DFT results

When triclinic CuAgAl2Te4 (space group P1) is calculated with vdW-DF3-opt1 (remark: doubtful: it includes the strain energy of another functional's geometry), the E_form is -0.25 eV/atom.